DFT results

Calculations on a Zn atom (bonded to 4 O; 2.68 Å from the defect) at an O vacancy holding two H (charge +2; as one H on metal and a hydroxyl; the missing O was bonded to 2 In and 1 Zn; nearest metals In at 2.0 Å, Zn at 2.5 Å, Zn at 2.8 Å, Zn at 3.7 Å and Ga at 4.0 Å) in amorphous InGaZnO4 of low density (4.75 g/cm³) with LAK on r2SCAN geometries (remark: such values missed their lab check; a learned potential made the glass; includes a lasting rearrangement of the glass) yield a ⁶⁷Zn C_Q of 28.2 MHz.